DFT results

DFT (LDA) predicts that the (001) surface of Mg5Ga2 in C2/c (9.1 Å film) (remark: doubtful: it includes the strain energy of another functional's geometry) has a specific surface energy of 0.9 J/m².

DFT-r2SCAN predicts that a Cr<sub>3</sub>O<sub>8</sub>Zn<sub>2</sub>(100) slab in C2/m (film thickness 4.7 Å) has a specific surface energy of 0.7 J/m².

DFT (LDA) gives a Cu<sub>2</sub>V(10-10) slab in P6/mmm (film thickness 10.7 Å) a WF of 5.3 eV.

r2SCAN+D3(BJ)-ATM predicts that a S<sub>4</sub>V<sub>5</sub>(101) slab in I4/m (film thickness 8.8 Å) has a near-Fermi-level density of states (DOS, window half-width ≈ 0.2 eV) of 0.649 states/eV per atom.

DFT-HSE06 gives BrCl<sub>5</sub>LiRbSn in P1 an atomic volume of 31 Å³ per atom.

DFT-r2SCAN gives BGa<sub>2</sub>P<sub>2</sub>Sb in F222 a near-Fermi-level density of states (DOS, window half-width ≈ 0.4 eV) of 0.129 states/eV per atom.

mBEEF gives W substituting for Ta in HfTa2Nb2C5 in R-3m (1 in 8) a near-Fermi-level density of states (DOS, window half-width ≈ 0.4 eV) of 0.279 states/eV per atom.

optB88-vdW predicts that the (110) surface of C54 TiSi2 in Fddd (8.2 Å film) has a near-Fermi-level density of states (DOS, window half-width ≈ 0.2 eV) of 0.580 states/eV per atom.

AM05 predicts that a Mn<sub>3</sub>N<sub>2</sub>(0001) slab in R-3c (film thickness 9.1 Å) has a near-Fermi-level density of states (DOS, window half-width ≈ 0.2 eV) of 0.719 states/eV per atom, a spin polarisation in the vicinity of the Fermi level of 3.31 % and a largest local magnetic moment (spin contribution) of 2.528 Bohr magnetons.

DFT-PBEsol predicts that the (11-20) surface of La2FePdO6 in R-3 (5.6 Å film) (remark: not the ground state) has a largest local magnetic moment (spin contribution) of 2.761 Bohr magnetons.

DFT-HSE06 predicts that the neutral B interstitial in Al<sub>3</sub>Mg<sub>3</sub>RhSi<sub>2</sub> in P31m (54 atoms per supercell) has a near-Fermi-level density of states (DOS, window half-width ≈ 0.4 eV) of 0.260 states/eV per atom.

DFT-PBEsol predicts that CrN<sub>4</sub>Ti<sub>4</sub> in I4/m has a near-Fermi-level density of states (DOS, window half-width ≈ 0.4 eV) of 0.399 states/eV per atom, a spin polarisation in the vicinity of the Fermi level of -8.48 % and a largest local magnetic moment (spin contribution) of 0.401 Bohr magnetons.

MACE-MPA-0 (machine-learned potential) gives a neutral vacancy on the S sublattice in BaCu<sub>3</sub>S<sub>3</sub> in Pm-3n (28-atom simulation cell, with respect to the elemental phases) a defect formation energy of 1.9 eV.

WC gives thiospinel FeLu<sub>2</sub>S<sub>4</sub> a near-Fermi-level density of states (DOS, window half-width ≈ 0.4 eV) of 0.477 states/eV per atom, a spin polarisation in the vicinity of the Fermi level of -97.91 % and a largest local magnetic moment (spin contribution) of 3.300 Bohr magnetons.

MACE-MPA-0+D3(BJ) (machine-learned potential) gives Ca<sub>2</sub>O<sub>4</sub>Pt in Pbam an atomic volume of 13 Å³ per atom.

DFT-r2SCAN predicts that a substitutional Bi impurity at the Si site in NiSi in Pmmn (substitution level 1/16) has a near-Fermi-level density of states (DOS, window half-width ≈ 0.4 eV) of 0.337 states/eV per atom.

DFT-HSE06 gives the (10-10) surface of BaLaTe2 in R-3m (4.0 Å film) (remark: doubtful: it includes the strain energy of another functional's geometry) a specific surface energy of 0.7 J/m².

HSE12 gives a neutral vacancy on the Hf sublattice (14-fold site) in Hf<sub>3</sub>InRh<sub>4</sub> in R-3m (32 atoms per supercell) a near-Fermi-level density of states (DOS, window half-width ≈ 0.4 eV) of 0.470 states/eV per atom.

DFT-r2SCAN gives BiScSe<sub>3</sub> in P2<sub>1</sub>/m a direction-averaged hole mass m<sub>h</sub> (harmonic mean) of 0.508 m0.

DFT-PBEsol gives a substitutional Ca impurity at the Mg site in MgMo<sub>3</sub>S<sub>4</sub> in P-1 (substitution level 1/4) a substitution energy of -1.2 eV.

DFT-HSE06 gives a substitutional Ga impurity at the Al site (6-fold site) in Al<sub>2</sub>Ca<sub>2</sub>O<sub>5</sub> in Ima2 (substitution level 1/8) (remark: doubtful: it includes the strain energy of another functional's geometry) a substitution energy of 3.1 eV.

BEEF-vdW gives a (010) thin film of In<sub>5</sub>P<sub>2</sub>Sb<sub>3</sub> (about 9 Å thick, orientation given in the ordered crystal's axes, with gallium in place of the outermost indium) a WF of 4.7 eV.

MACE-MPA-0 (machine-learned potential) predicts that Ge<sub>3</sub>Rh<sub>5</sub> in Pbam has an atomic volume of 14 Å³ per atom.

DFT-r2SCAN predicts that a substitutional O impurity at the F site in AuF<sub>4</sub>Sr in I4/mcm (substitution level 1/16) has a lattice parameter along the a axis of 5.847 angstrom, a c-axis length of 11.05 angstrom, a mean separation between the doped site and its nearest neighbour (NN) of 1.909 angstrom and a relative change in volume per atom of -0.784 %.